Calculated properties

Formula, Symmetry, Case, Theory, Result
Sc4C2F(11-20) slab, R-3m, 6.6 Å thick layer, DFT (PBEsol), mean distance to the nearest neighbour 2.136 Å; distance between the film's outermost nuclei 4.787 Å; shortest distance between two atoms 2.082 Å
SrIrIn2(001) slab, Cmcm, 8.0 Å thick layer, DFT (r2SCAN), mean distance to the nearest neighbour 2.802 Å; distance between the film's outermost nuclei 6.946 Å; shortest distance between two atoms 2.692 Å
Sr3AuIn3Ge2(10-10) slab, P-62m, 19.6 Å thick layer, DFT (r2SCAN), mean distance to the nearest neighbour 2.985 Å; distance between the film's outermost nuclei 18.58 Å; shortest distance between two atoms 2.785 Å
HfNb2B4(010) slab, Immm, 8.3 Å thick layer, DFT (r2SCAN), mean distance to the nearest neighbour 2.065 Å; distance between the film's outermost nuclei 6.755 Å; shortest distance between two atoms 1.821 Å
KScO2(11-20) slab, P63/mmc, 4.8 Å thick layer, hybrid DFT (HSE06), mean distance to the nearest neighbour 2.144 Å; distance between the film's outermost nuclei 4.400 Å; shortest distance between two atoms 1.970 Å
TiTaMnIr, -, "slab cut parallel to the (110) plane, ≈9 Å thick, Ir → Pt substitution at the outermost Ir sites", DFT (PBEsol), mean distance to the nearest neighbour 2.553 Å; height between the outermost atoms 6.718 Å; distance from a replaced site to the nearest atom of the rest of the film 2.592 Å
Y4Zn3Al(10-10) slab, R-3m, 7.2 Å thick layer, DFT (r2SCAN), mean distance to the nearest neighbour 2.975 Å; distance between the film's outermost nuclei 5.776 Å; shortest distance between two atoms 2.871 Å
WCr2, -, "slab cut parallel to the (001) plane, ≈13 Å thick, Cr → Mn substitution at the outermost Cr sites", DFT (PBEsol), mean distance to the nearest neighbour 2.462 Å; height between the outermost atoms 11.39 Å; distance from a replaced site to the nearest atom of the rest of the film 2.420 Å